zinc-blende GaSb [F-43m], interstitial Mo, in the growth that favours it most, with chemical potentials relative to the elements of -0.13 eV for Mo by r2SCAN+rVV10 with HSE06 band edges (remark: an unsure finite-size correction; a lower state may be missing; the defect may not keep this charge in a larger cell; not checked against measurements) => energy of formation for net charge +3 with the electron chemical potential at the VBM 3.38 eV